| formula | case | theory | remark | E_ads of the molecule (negative = bound) [eV] |
|---|---|---|---|---|
| amorphous SiO2 with 4.1 OH per nm² | tetrakis(dimethylamido)titanium adsorbed, 1.45 nm² cell | HSE06-D3(BJ)//r2SCAN+rVV10 | not checked against measurements; one patch of a glass that a learned potential made; the slab has a lower form | -1.28 |
| OH-terminated amorphous Al₂O₃ (7.2 OH nm⁻²) | 1,2-ethanedithiol adsorbed, 1.11 nm² supercell | ωB97M-V//r2SCAN+rVV10 | not checked against measurements; one patch of a glass that a learned potential made; the slab has a lower form | -0.97 |
| OH-terminated amorphous HfO₂ (6.7 OH nm⁻²) | HfI4 adsorbed on a full inhibitor layer of ethanol (bound by EtOH + OH* → C2H5O* + H2O; 5.9 per nm²), 1.19 nm² supercell | r2SCAN+rVV10 | not checked against measurements; one patch of a glass that a learned potential made | -0.69 |
| pristine TiN(100) | bis(cyclopentadienyl)dihydridomolybdenum adsorbed, 1.16 nm² supercell | optB88-vdW//r2SCAN+rVV10 | not checked against measurements; crowded by its periodic images; the adsorbed molecule has a nearly broken bond | -2.03 |
| pristine Ru(0001) | HfCl4 adsorbed on a full inhibitor layer of trimethoxy(propyl)silane (bound by Si(nPr)(OMe)3 → SiC6H15O3* + ½ H2; 1.9 per nm²), 1.57 nm² supercell | rev-vdW-DF2//r2SCAN+rVV10 | not checked against measurements | -0.76 |
| bare W(110) | HfI4 adsorbed on a full inhibitor layer of trimethoxy(propyl)silane (bound by Si(nPr)(OMe)3 → SiC5H13O2* + CH2O* + ½ H2; 2.0 per nm²), 1.48 nm² cell | r2SCAN+rVV10 | not checked against measurements | -0.72 |
| bare C54-TiSi₂(001) slab | butanethiol adsorbed, 1.57 nm² supercell | optB88-vdW//r2SCAN+rVV10 | not checked against measurements; the slab has a lower form | -1.43 |
| pristine Mo(110) | methoxo(methyl)bis(methylcyclopentadienyl)hafnium adsorbed, 1.12 nm² supercell | rev-vdW-DF2//r2SCAN+rVV10 | this method missed its lab check on desorption; crowded by its periodic images; the adsorbed molecule has a nearly broken bond | -2.42 |
| pristine Cu(111) | (diethylamino)trimethylsilane adsorbed, 0.88 nm² supercell | rev-vdW-DF2//r2SCAN+rVV10 | this method missed its lab check on desorption | -0.67 |
| amorphous Si3N4 with 4.3 NH2 and 4.3 NH per nm² | SiH3Cl adsorbed, 1.16 nm² cell | optB88-vdW//r2SCAN+rVV10 | not checked against measurements; one patch of a glass that a learned potential made; the slab has a lower form | -0.89 |
| amorphous TiO2 with 4.1 OH per nm² | MoCl5 adsorbed on a full inhibitor layer of trimethoxy(propyl)silane (bound by Si(nPr)(OMe)3 + H* → SiC5H13O2* + CH4O; 2.0 per nm²), 1.46 nm² cell | r2SCAN+rVV10 | not checked against measurements; one patch of a glass that a learned potential made | -0.79 |
| Si(100)-2×1:H, with a single H on every dimer atom | ethanol adsorbed, 1.18 nm² supercell | HSE06-D3(BJ)//r2SCAN+rVV10 | not checked against measurements | -0.33 |
| amorphous WO3 with 4.1 OH per nm² (a model of tungsten's native oxide) | tetrakis(dimethylamido)hafnium adsorbed on a full inhibitor layer of acetic acid (bound by AcOH + OH* → C2H3O2* + H2O; 3.4 per nm²), 1.46 nm² cell | optB88-vdW//r2SCAN+rVV10 | not checked against measurements; may be too low, as electrons probably enter the slab's coarsely sampled conduction band; one patch of a glass that a learned potential made | -1.88 |